DFT results

Calculations on monoclinic VTe3 [P21/m] with rev-vdW-DF2 yield a net moment of 0.13 μB per atom.
With PBEsol, we obtain for orthorhombic Fe3B an energy of formation of -0.25 eV per atom.
Calculations on Se substituting for Te in stannite Cu2CdSiTe4 [I-42m] (1 of 16 replaced) with r2SCAN+SOC (remark: doubtful: it includes the strain energy of another functional's geometry) yield a substitution energy of -0.37 eV.
Calculations on rhombohedral Ag3CuCo2Sn2 [R-3m] with r2SCAN yield a density of states within about 0.4 eV of the Fermi level of 0.424 states/eV per atom.
Calculations on the (010) surface of InAl3AsSb3 [Cm] (10.8 Å film) with r2SCAN yield an ionization potential of 5.10 eV.
With PBEsol, we obtain for Ag2SbTe2Se [Cmc21] (remark: without LO-TO splitting) a top optical phonon of 209 cm⁻¹.
Calculations on a (001)-oriented film of Ti2Rh3 (thickness ≈ 8 Å) with LDA yield a work function of 4.69 eV.
With LDA, we obtain for monoclinic InGa3Al4As8 [C2] (remark: doubtful: it includes the strain energy of another functional's geometry) an energy of formation of -0.39 eV per atom.